Simulation summary

According to transition-state theory on r²SCAN+rVV10, the reaction Ge-Se + H2O → Ge-OH + H-Se of one molecule with one Ge-Se bond in amorphous GeSe (at one 2.47 Å bond picked as typical, with the attacked Ge bonded to 2 Se and 2 Ge, and the leaving Se to 3 Ge at angles of 111° and 116° to the bond) (remark: not checked against measurements; a learned potential made the glass; may be several orders of magnitude too high; no tunnelling or back reaction) has an intrinsic rate constant at 25 °C with the molecule in place at the bond (log10 of the value in s⁻¹) of -13.5 and a log₁₀ k_eff (effective rate per bond in s⁻¹, equilibrium with 1 bar gas, 25 °C) of -18.7. According to DFT (r2SCAN), W on Zn's site with added H near the interface of amorphous HfO2 on amorphous InGaZn4O7 (0.3 Å into the amorphous HfO2 from interface 1) (remark: one site in one model; shallow levels aren't counted; the passivant doesn't stay bonded at the defect; includes a wider rearrangement of the stack) has a stable charge state q for any EF in the a-InGaZn₄O₇ gap of 5 e. According to r²SCAN with HSE06 band edges, Cu_Al in ordered In₀.₂₅Al₀.₇₅As [P4̄3m] (an ordered alloy, in the growth that favours it most, with chemical potentials relative to the elements of 0 eV for Cu and -1.24 eV for Al) (remark: not checked against measurements) has an energy of formation for net charge 0 with the electron chemical potential at the VBM of 1.43 eV and an energy of formation for net charge -2 with the electron chemical potential at the VBM of 3.14 eV. At the B3LYP-D4/C-PCM level, the second saddle point along the reaction path for Sn–O bond rupture by HCl in water-solvated Sn(OH)F₂-OSn(OH)₃ (cluster model for SnO₂) (3 further explicit waters, etchant at 1 mol/L, its parts already together, a path on which the metal first binds the new group; at this point: Sn-O breaks) shows a distance between the central Sn and the leaving O of 3.181 Å and an imaginary frequency magnitude of 73 cm⁻¹. At the DD-PBE0 on HSE06 geometries level, the La_Hf-Si_Hf complex in ferroelectric orthorhombic HfO₂ (charge 0, spin 1/2, about C1 symmetry, nucleus: O with 1 O at 2.09 Å and 3 Hf at 2.14 to 2.23 Å, with the most spin) (remark: a lower, rearranged state exists; the electron may be partly the host's own) shows a ¹⁷O hyperfine coupling (Axx + Ayy + Azz)/3 of -68.9 MHz, an A_dip(¹⁷O) (A∥ = A_iso + 2A_dip) of -99.3 MHz, a ¹⁷O quadrupole coupling constant of -10.1 MHz and a Voronoi spin population of the atom of 0.622 electrons. According to LAK on r²SCAN geometries, 4H-SiC:V (P63mc, [V] = 1.3×10²¹ cm⁻³, 2.78% of Si sites) (periodic array of neutral dopants, site beside 4 C (quasi-cubic), at the undoped r2SCAN lattice, site symmetry m, no spin-orbit coupling) (remark: not checked against measurements; another form is close in energy, and other methods may prefer it) has a mean energy of the minority-spin V d level in the conduction band above the valence band edge of 3.37 eV, a minimum energy of the minority-spin V d band within the conduction band, measured from the valence-band edge of 2.64 eV, an E_top of the minority-spin V d conduction-band level − E_VBM of 4.16 eV, an electron occupancy of the spin-down (minority) V d level in the conduction band of 0.0 % and a localisation on V of the minority-spin V d level resonant in the conduction band of 63 %. According to HSE06 ΔSCF on r²SCAN+rVV10 geometries, a C atom (in a molecule with no bond to the surface; bonded to 3 C and Pt) of intact adsorbed Pt(MeCp)Me3 on a-Al₂O₃ (7.2 OH/nm²) (coverage 0.90 per nm²) (remark: its lab check passed, but had no case like this; one small patch, and a learned potential made the glass; the surface is metastable, as it has a lower form) has a C 1s core ionization energy (relative to the vacuum level of the surface with no adsorbate, calibrated using one experimental peak) of 289.89 eV. At the r²SCAN on r²SCAN+rVV10 geometries level, intact adsorbed ZrCp(NMe2)3 on clean (1̄11) face of ZrO₂ in the monoclinic phase (coverage 0.75 per nm²) shows an adsorbate-induced VL shift vs. the surface before adsorption of -1.04 eV. According to DFT (r2SCAN), (Zn, Ge)-codoped w-GaN with Zn on 12.5% and Ge on 12.5% of cation sites (stress-free, one quasi-random Ga36Zn6Ge6N48 cell, uniform polarization reversal through the layered hexagonal structure) (remark: the same calculation in r2SCAN+rVV10 missed its lab check; real films switch at far lower fields) has an Ec (intrinsic, max. path slope, forward) of 38.5 MV/cm and a backward-switching intrinsic Ec, from the steepest gradient of the energy–polarization path of 38.3 MV/cm. According to harmonic transition-state theory on RPBE//rev-vdW-DF2, the reaction Mo(PhEt)2* → Mo(PhEt)* + PhEt* on Mo(110) precovered with 4.6 O per nm² (1.75 nm² cell, PhEt: ethylbenzene) (remark: the path may rise further; only an estimate, as no saddle converged; may be too fast, as any rise to the separated fragments isn't counted; the reactant is unbound in this method, so this means little) has a log10 k_fwd (s⁻¹) at 200 °C of 3.8, a log10 k_fwd (s⁻¹) at 300 °C of 5.3 and a log10 k_fwd (s⁻¹) at 400 °C of 6.3. According to RPBE on r²SCAN geometries, K migration by the vacancy mechanism in WC [P-6m2] (on W's site, paired with a vacancy of W) (remark: not checked against measurements; may not be converged with the cell's size) has a solute–vacancy binding energy (positive = attractive) of 2.90 eV. At the DFT (r2SCAN) level, NbN [Fm-3m] (in compression along [100], other stresses relaxed) (remark: in r2SCAN the structure is unstable, or nearly so, even before it's strained) shows a Young's modulus E in the linear elastic regime of 649 GPa.